Calculated properties

chalcopyrite-type N2NaP was studied in r2SCANh, where its calculated minimum direct band gap equals 6.25 eV, its mass density equals 3.19 g/cm^3 and its energy relative to the most stable decomposition products equals -213 meV per atom.
SrNiTeO6 (P312) was studied in HSE06, where its calculated minimum direct band gap equals 3.29 eV.